First-principles data

r2SCAN+rVV10 run on monoclinic TiV2WSb4O20 [P2], (011) surface finished: surface energy σ = 0.7 J m-2
r2SCAN+rVV10 run on Ba3CuAu2 [Pnma], (201) surface finished: surface energy σ = 0.6 J m-2